At the BLYP level, Pd5PtB4 (space group C2) (remark: doubtful: it includes the strain energy of another functional's geometry) shows a ΔE_f of -0.07 eV atom⁻¹.

According to LDA, MgRuGa (space group I4mm) (remark: doubtful: it includes the strain energy of another functional's geometry) has a ΔE_f of -0.22 eV atom⁻¹.

According to PET-OMat-S (machine-learned potential), SnGe2Te6 (space group C2/c, monoclinic) has a ΔE_f of -0.04 eV atom⁻¹.

According to LDA, Ba2HfSe4 (space group I4/mmm, tetragonal) (remark: doubtful: it includes the strain energy of another functional's geometry) has a ΔE_f of -1.74 eV atom⁻¹.

According to PET-OMat-S (machine-learned potential), YIrBi (space group P-62m, hexagonal) has a ΔE_f of -0.62 eV atom⁻¹.

At the r²SCAN+rVV10 level, BaRhSbO6 (space group P312, trigonal) (remark: doubtful: it includes the strain energy of another functional's geometry) shows a ΔE_f of -1.76 eV atom⁻¹.

According to vdW-DF2, CaLa2Ag3Au3 (space group P-62m, hexagonal) (remark: doubtful: it includes the strain energy of another functional's geometry) has a ΔE_f of -0.57 eV atom⁻¹.

At the PBEsol level, CdHg3Se3Te (space group R3m) shows a ΔE_f of -0.26 eV atom⁻¹.